Simulation summary

When C16H15N3O6 (P1) is calculated with r²SCAN+rVV10, the N 2p orbital occupancy per atom is 2.9 and the barycentre of the filled part of the N 2p band referenced to the valence band edge Ev is -6.23 eV.

When CrZnAsO6 (P42nm, #102) is calculated with r²SCAN+U, the Zn 3d orbital occupancy per atom is 9.9, the barycentre of the filled part of the Zn 3d band referenced to the valence band edge Ev is -4.65 eV, the Cr 3d orbital occupancy per atom is 3.9, the barycentre of the filled part of the Cr 3d band referenced to the valence band edge Ev is -3.86 eV, the As 4s orbital occupancy per atom is 0.6 and the barycentre of the filled part of the As 4s band referenced to the valence band edge Ev is -10.23 eV.